Calculated properties

compound	symmetry	case	method	bond length N-Ta (at the defect) [Å]
rutile tin dioxide	P42/mnm	(N_O + Ta_Sn) complex, defect charge 0, Cs point symmetry	PBEsol at r2SCAN's lattice	1.902
ordered Hf0.5Zr0.5O2	Pc	(N_O + Ta_Hf) complex, orthorhombic (polar), (001) planes occupied alternately by Hf and Zr, defect charge -2, O site with CN = 4, C1 local symmetry	HSE06 at r2SCAN's lattice	1.974